Ni(tmeda)Cl2(ads) + Al(CH3)2(ads) → Ni(tmeda)Cl(ads) + Al(CH3)2Cl(ads) on Ni2Al3(10-11) with Al termination, tmeda: tetramethylethylenediamine by rev-vdW-DF2 (remark: a lower path, on which other bonds change too, may exist; a much lower path may exist) → Ni-Cl distance in the transition state (breaking bond) 3.15 Å, Cl-Al distance in the transition state (forming bond) 3.69 Å, magnitude of the transition state's imaginary frequency (rigid slab) 39 cm-1, net Bader charge on the adsorbate in the transition state -2.79 e, zero-point correction to the forward barrier -0.03 eV